Within RPBE//rev-vdW-DF2, an adsorbed H atom on the mixed Co–Si termination of CoSi(100) in the presence of preadsorbed I (5.1 atoms nm⁻²) (1.17 nm² cell) (remark: the same calculation in rev-vdW-DF2 missed its lab check on clean surfaces; the search may have missed a lower arrangement of the layer) is found to have a reaction energy of formation from gaseous H2 of 0.00 eV and a shift in adsorption energy vs. the clean surface (positive if weaker) of 0.12 eV.
The etch step (*Si)2(*SiH)SiH + F2(g) → (*Si)2SiHF + *SiHF (F2 breaking the Si-Si dimer bond; biaxially strained by +2%) on Si(100)-(2×1), with one H on each dimer atom (1.23 nm² cell) was studied in rev-vdW-DF2//r²SCAN+rVV10 (remark: not checked against measurements), where its E(product) − E(separated reactants) equals -7.52 eV and its reaction energy at the most favourable site found (product relative to separated reactants) equals -7.61 eV.